DFT results

With MN15-L, we obtain for Al2PdIr2FeTi2 in P-4m2, no. 115 (biaxial ε∥ = -1%, (001) plane) a calculated VBM–CBM gap of 0.00 eV. Calculations on LuHI in R-3m with r²SCAN (remark: doubtful: the average over energy may be far from the value at the Fermi level itself, and can even change the other way) yield a density of electronic states g(E) within roughly 0.2 eV on either side of the Fermi level of 0.201 states/eV per atom. Calculations on InRh3Mg2 in Cmmm, no. 65 (-1.5% strain applied along the [100] axis) with PET-OMat-S (machine-learned potential) (remark: without LO-TO splitting) yield a top zone-centre optical mode of 297 cm⁻¹. Calculations on ordered GaAs0.5Sb0.5 in P3m1, no. 156 (+2.4% strain applied along the [11-20] axis) with r²SCAN yield an average lateral strain of -0.552 %. Calculations on ordered CaMg2Te2.5S0.5 in C2/m, no. 12 with GGA-PBEsol yield an E_form of -1.15 eV per atom. Calculations on InLiCs2Cl6 in P-3m1, no. 164 (-0.75% strain applied along the [1-100] axis) with HSE yield a minimum optical phonon frequency ω_min at the Γ point (imaginary modes negative) of 29.97 cm⁻¹. Calculations on Mo5Al in Cmmm, no. 65 with EAM (force field) yield a mean atomic volume of 16.0 Å³ per atom. Calculations on MnHgSeTe in P3m1, no. 156 with GGA-PBEsol (remark: not the ground state) yield a ρ_calc of 6.555 g/cm3, a mean NN distance of 2.618 angstrom, an a of 4.380 angstrom, a c lattice constant of 21.14 angstrom and a mean Mn-site bond distance (CN = 4) of 2.607 angstrom. Calculations on Mg2La in Fd-3m (on the lattice of Mg2Y) with r²SCAN yield a minimum optical phonon frequency ω_min at the Γ point (imaginary modes negative) of 73.45 cm⁻¹. Calculations on rock-salt SrO in Fm-3m (at 4 GPa) with GGA-PBEsol yield an a of 5.068 angstrom, a ρ_calc of 5.288 g/cm3, a mean NN distance of 2.534 angstrom, a shortest Sr–neighbor distance in the first coordination shell of 2.534 angstrom, a maximum distance from Sr to its first-shell neighbors of 2.534 angstrom and a dilatation ΔV/V of -3.824 %. Experiment gives SrO (cubic, Fm-3m) at ambient pressure a density of 4.99 g/cm³ (single crystal, 300 K). Experiment gives SrO (rock salt, Fm-3m) at ambient pressure a = 5.15 Å. Calculations on Ba2NH in P-3m1 with AFQMC yield an energy of cohesion of 3.380 eV per atom. With N12, we obtain for ScPt2Zn3 in P6/mmm (+1% biaxial strain in the (0001) plane, other dimensions held) a density of electronic states g(E) within roughly 0.2 eV on either side of the Fermi level of 0.584 states/eV per atom, a strain energy per atom of 2.483 meV atom⁻¹ and a direction-averaged in-plane stress σip (positive for tension) of 2.803 GPa.